First-principles data

Q: What does r2SCAN give for Li2Ba2CeS5 (space group C2/m)?
A: The hole eff. mass (13° from ab-plane normal) is 1.7 m0, the hole effective mass along b is 3.0 m0 and the m* of holes at 13° from the a-axis is 4.1 m0.

Task: estimate the r2SCAN+U result for FeK₄O₄ (space group P-1).
Answer: hole effective mass along b 2.8 m0

Q: What does r2SCAN give for F₆HfLiRb (space group P-31c)?
A: The m_h* (ab plane) is 25 m0 and the hole effective mass along the c axis is 17 m0.

Task: estimate the r2SCAN result for Ca₆O₁₅Rh₅ (space group R32).
Answer: m_h* (ab plane) 8.8 m0 and hole effective mass along the c axis 3.8 m0